We ran SevenNet-l3i5 (machine-learned potential) on Lu2CN2O2 [P6_3/mmc] and found that its K_0 is 136 GPa.

When Ta3Pd2 [I4/mmm] is calculated with DFT-PBEsol, the K_0 is 219 GPa.

We ran GAM on Mg6NPSb2 [Fm-3m] and found that its K_0 is 58 GPa.

We ran PET-OMat-S (machine-learned potential) on CdZr2N [R-3m] and found that its K_0 is 107 GPa.